Formula; Symmetry; Functional; Lowest optical phonon frequency at Γ (imaginary shown as negative) [cm⁻¹]
Mo3Ru4Co intermetallic; Cmm2, No. 35; MACE-MPA-0 (machine-learned potential); 53.53